Within ωB97M-V//ωB97X-D3(BJ), the gas-phase ion-pair formation e⁻ + In(OMe) → In⁺ + OCH3⁻ + e⁻ (remark: not checked against measurements) is found to have a reaction threshold energy from thermochemistry at 0 K of 7.65 eV.

a bilayer of MoSSe (Se-Mo-S from the bottom) on MoSSe (S-Mo-Se from the bottom) midway between AbA BcB and AbA CaC stacking (stacking order: bottom → top, anions: uppercase, doping: symmetric dual gate, carrier temperature: 300 K, geometry: fixed) was studied in rev-vdW-DF2 (remark: not checked against measurements), where its electronic free energy relative to AbA BcB stacking at an electron density of 3×10¹³ cm⁻² equals 14.99 meV per unit cell.

Within r2SCAN+rVV10, a free-standing (-101) film of 8 cation layers cut from monoclinic (P21/c) HfO2 (with 1 × (3 O replaced by 2 N) on each face per 35 Å² cell) (remark: not checked against measurements) is found to have a layer-averaged bond length for cation layer 1 (layer 1 outermost, both faces averaged) of 2.038 Å, a layer-averaged bond length for cation layer 2 (layer 1 outermost, both faces averaged) of 2.137 Å, a layer-averaged bond length for cation layer 3 (layer 1 outermost, both faces averaged) of 2.153 Å and a layer-averaged bond length for cation layer 4 (layer 1 outermost, both faces averaged) of 2.129 Å.

Within r2SCAN+rVV10, GeCl4/(2×2)-O/Ru(0001) with a quarter monolayer of hcp-site O (coverage 0.99 per nm², reacted: split into GeCl2 (on O and Ru) and 2 × Cl (on Ru), 2 Ge-Cl bonds opened) (remark: not checked against measurements; other products may be lower) is found to have a reactive adsorption energy relative to the gas-phase molecule (negative = exothermic) of -3.42 eV.

Within B3LYP-D4/C-PCM, the first transition state for cleavage of the Y–O bond in the Y2O3 cluster model YF2(H2O)-OY(OH)2(H2O) by HF2⁻ in aqueous solution (3 further explicit waters, etchant at 1 mol/L, a path on which the metal first binds the new group; at this point: Y-F forms) is found to have a d(Y–O) for the bond to the leaving group of 2.282 Å, a magnitude of the imaginary frequency ν‡ of 88 cm⁻¹, a forming Y–F bond distance of 2.994 Å and an angle between the forming bond and the leaving-group bond of 75 deg.

the reaction MoBr* + H* → Mo* + HBr* on Mo/N-terminated β-Mo2N(001) was studied in r2SCAN+rVV10//rev-vdW-DF2 (remark: this method puts whole depositions too far uphill), where its reaction energy E_rxn, non-interacting separate adsorbates equals 2.65 eV.

Ni substituting for Al at the Σ3 (112)[1-10] symmetric tilt grain boundary in NiAl with the CsCl structure (substituting on the most compressed Al site, one antisite atom per 0.80 nm²) was studied in DFT-r2SCAN (remark: not checked against measurements), where its energy of the segregated solute minus that of the solute on a substitutional site in bulk NiAl equals 0.01 eV.

Within DFT (LDA), HfO2 in the tetragonal P42/nmc phase with 3.12% yttrium and 3.12% niobium substitution on the cation sublattice (no applied stress, one SQS realization with cell contents Hf30YNbO64) (remark: not checked against measurements) is found to have a minimum pseudocubic lattice parameter of 5.008 Å, a pseudocubic lattice parameter b_pc, with a_pc ≤ b_pc ≤ c_pc of 5.014 Å and a longest cell edge in the pseudocubic setting of 5.106 Å.

Within ωB97X-D3(BJ), gaseous SiF4(thf)⁺ (doublet, in loosely held pieces, cation of: tetrafluoro(tetrahydrofuran)silicon) is found to have a Si Hirshfeld charge of 0.70 e, a lowest net atomic charge on F from Hirshfeld population analysis of -0.18 e, a maximum F partial atomic charge (Hirshfeld) of -0.15 e, a Hirshfeld spin density on Si of 0.00 and a per-atom F Hirshfeld spin population of 0.00.

the gas-phase ion-pair formation e⁻ + Ga(NH2)3 → Ga(NH2)2⁺ + NH2⁻ + e⁻ was studied in B2GP-PLYP-D3(BJ)//ωB97X-D3(BJ) (remark: not checked against measurements), where its reaction threshold energy from thermochemistry at 0 K equals 9.75 eV.

vanadium on Mo's site beside a vacancy of Se in free-standing monolayer 2H-MoSe2 was studied in rev-vdW-DF2 (remark: not checked against measurements), where its E_b (neutral pair from neutral constituents, positive means attraction) equals 0.12 eV.

Within HISS, H at an interstitial site in a-InGaZnO4 (model 1 (168 atoms/cell)) (remark: a learned potential made the glass; not checked against measurements) is found to have a level depth E_C − ε(+1/-1) with each charge at its own most stable site (charge -1 limited to the hydride form) of -0.51 eV and an E_C − ε(+1/-1) with each charge state at its lowest-energy site of -0.26 eV.